Computed values

Q: What does MS-PBEl give for MgZr4N5 (space group Immm)?
A: The electronic DOS in a window of about ±0.2 eV centered on the Fermi energy is 0.234 states/eV per atom.